Computed values

| compound | space group | case | functional | remark | result |
|---|---|---|---|---|---|
| monoclinic HfO2 | - | O-site N, O(3-fold) site, +4 charge state, 1 unpaired spin(s), N relaxed away, forming an interstitial–vacancy-pair-like geometry | DFT (PBEsol) | - | nitrogen–hafnium separation (2nd closest Hf atom neighbouring N or its initial position) 2.52 Å; longitudinal force constant between N and the 2nd nearest of the Hf atoms neighboring it or its starting site 0.6 eV/Å²; N–O distance for the 3rd nearest O atom among the neighbors of N and of its initial site 2.54 Å; stretching constant k(N–O) for the 3rd nearest O among atoms neighboring N or its starting site 1.6 eV/Å²; N–Hf distance for the 3rd nearest Hf atom among the neighbors of N and of its initial site 2.76 Å; stretching constant k(N–Hf) for the 3rd nearest Hf among atoms neighboring N or its starting site 3.0 eV/Å² |
| alpha-quartz SiO2 | - | complex formed by Si-site Zr and a vacant Si site, N↑ − N↓ equivalent to 0 μB at q = -2 and 1 μB at q = -3, higher-lying local minimum at q = -2 | DD-r2SCAN | it has rearranged away from the named sites; the same atoms are lower as another defect; a lower electronic state was found; one charge is never the lowest (negative U); an unsure charge correction; other motions may carry the capture; one vibration describes it poorly; such barriers missed their lab check, and real ones can be far lower | Marcus barrier for hole capture in charge state -3 0.14 eV |
| gaseous FeI(CO)2 | - | name: dicarbonyliodoiron | binary-encounter-Bethe (BEB) theory on G0W0 levels//ωB97X-D3(BJ) | not checked against measurements | ⟨σ_ion v⟩ for Maxwellian electrons at kT_e = 2 eV 8.9e-16 m³/s; ⟨σ_ion v⟩ for Maxwellian electrons at kT_e = 3 eV 5.4e-15 m³/s; ⟨σ_ion v⟩ for Maxwellian electrons at kT_e = 5 eV 2.7e-14 m³/s; ⟨σ_ion v⟩ for Maxwellian electrons at kT_e = 10 eV 1.2e-13 m³/s |
| H interstitial near where Si3N4 meets the (1-100) face of GaN | - | site in a-Si3N4 at 3.4 Å from interface no. 2, bound to 1 N in the +1 state and to 1 Si in the -1 state | HISS | one site in one model; one charge is only metastable; the H stays a proton, with its electrons on the stack's own atoms; not converged with the cell's size; the same calculation in HSE06 missed its lab check | ε(+1/0) − E_VBM, GaN 4.94 eV |
| gaseous P(SMe)3 | - | name: tris(methanethiolato)phosphine | ωB97M-V//ωB97X-D3(BJ) | - | P 3p weight in the excess-electron MO of the relaxed anion 44 %; S 3p weight in the excess-electron MO of the relaxed anion 40 %; added-electron orbital character not attributable to occupied free-atom shells (geometry-optimized anion) 4 %; root-mean-square orbital radius r_rms of the excess electron (relaxed anion) 2.3 Å |
| Si | - | complex formed by substitutional Pt and F at an interstitial site, lowest-energy configuration for each charge state | hybrid DFT (HSE06) | - | trace of the relaxation volume tensor for q = -1, E_F at the VBM 5.9 Å^3; relaxation volume in charge state -1 with the Fermi level at the conduction band minimum 8.7 Å^3; lowest (most negative or least positive) strain derivative of the formation energy among defect orientations, (001) biaxial tension, charge state -1, Fermi level at the valence band maximum -114 meV/%; upper bound over defect orientations of the formation energy change per unit tensile biaxial strain in the (001) plane, charge -1, Fermi level at VBM 93 meV/%; strain derivative of the defect formation energy for uniaxial stress along [110] (tensile strain positive), charge state -1, E_F at the VBM, minimum over defect orientations -112 meV/%; maximum strain derivative of the defect formation energy over orientations, uniaxial tension along [110], charge state -1, Fermi level at the VBM 109 meV/% |
| Al2SbAs | P-4m2 | Al-site vanadium, ordered phase of the alloy, optimal growth conditions for incorporation, chemical potentials of -0.44 eV (V) and -0.3 eV (Al) relative to their elemental references | r2SCAN+rVV10 with HSE06 band edges | the defect may not keep this charge in a larger cell; not checked against measurements | energy of formation for net charge -2 with the electron chemical potential at the VBM 4.58 eV |
| α-quartz GeO2 | - | O-site F | hybrid DFT (HSE06) | the host's gap may be too narrow; this method missed its lab check | transition level (−1/+1) below E_c 1.32 eV |